Simulation summary

Compound	Space group	System	Method	Instantaneous KE of the primary recoil (t = 653.06 fs) [eV]	Instantaneous KE of the primary recoil (t = 976.9 fs) [eV]	Instantaneous KE of the primary recoil (t = 1464.4 fs) [eV]	Instantaneous KE of the primary recoil (t = 2196.99 fs) [eV]
GaSb	F4̄3m, #216	Ga PKA, PKA coordinated by 4 Sb, 144-atom supercell, 0 K, recoil direction [-1 0.15 0.55], 46° from the direction to a bonded neighbor, impact parameter 1.2 Å with the Sb atom 4.9 Å ahead, single trajectory, PKA energy 24.8 eV	r²SCAN molecular dynamics	0.22	0.04	0.02	0.02